BPt2, (010) slab, ca. 8 Å thick, outermost platinum exchanged for gold by HSE06 → computed bandgap 0.00 eV
AlAuNiZr (10-10) (P-3m1), film 7.4 angstroms in thickness by r²SCAN+SOC → work function φ 3.98 eV